La2Ru12Si7 (space group P-6) by r²SCAN -> DOS at the Fermi level 0.86 per eV per atom
Ag25Bi3O18 (space group P-3) by r²SCAN -> shortest Ag–O bond length 2.08 Å, shortest Bi–O bond length 2.15 Å
Li2SrNpF8 (space group C2) by r²SCAN -> G 25.3 GPa, Young's modulus E 67.8 GPa, Poisson's ratio ν 0.34, crystal density 5.18 g/cm³, hydrostatic bulk modulus 68.0 GPa, universal elastic anisotropy index 1.0
BiRh(SeO3)3 (space group P212121) by r²SCAN -> calculated direct band gap 1.93 eV, calculated band gap in the presence of spin-orbit coupling 1.72 eV
AgZn4Al7 (space group P-3m1) by r²SCAN -> shortest Zn–Al bond length 2.73 Å, shortest Ag–Al bond length 2.80 Å
BaPdGa (space group P213) by r²SCAN (remark: metallic, and in good metals electrons carry most of the heat) -> B/G 5.15, longitudinal acoustic velocity 3.12 km/s, sound velocity vT (shear mode) 1.22 km/s, average acoustic velocity 1.39 km/s, Debye temperature θD 137 K, minimum lattice contribution to the thermal conductivity 0.34 W/m·K
AuNpCl6 (space group P-1) by r²SCAN+rVV10 -> me* (DOS) 17 m_0, effective density of states at the conduction band edge at 300 K 1.7e+21 per cm³, energy offset of the next same-spin conduction band 0.18 eV, effective mass of holes 6.3 m_0, effective hole mass for density of states calculations 7.5 m_0, VB effective density of states at 300 K 5.2e+20 per cm³
LiLaSbH (space group P4/nmm) by r²SCAN -> effective mass of electrons in the (001) plane 0.25 m_0, effective mass of electrons along the crystallographic c axis 26 m_0